DFT results

Q: What does PET-OMAD-S (machine-learned potential) give for La2AgIn3 (P3m1)?
A: The Hill shear modulus is 28.92 GPa, the Hill Young's modulus E_H is 74.09 GPa, the c11 is 104.2 GPa, the c12 is 54.08 GPa, the c13 is 35.35 GPa and the c33 is 68.66 GPa.

Task: estimate the MACE-MPA-0 (machine-learned potential) result for ZrTiPd (P4/nmm) (-0.8% biaxial strain in the (001) plane).
Answer: lowest ω_opt(Γ) (< 0 if imaginary) 69.91 cm-1

Q: What does PET-OMat-S (machine-learned potential) give for CaZrIr2Al (I-4m2)?
A: The lowest ω_opt(Γ) (< 0 if imaginary) is 100.7 cm-1.

Task: estimate the r²SCAN+D4 result for Sb2Ga3BP6 (Pmm2).
Answer: DOS within ~0.4 eV of E_F 0.127 states/eV per atom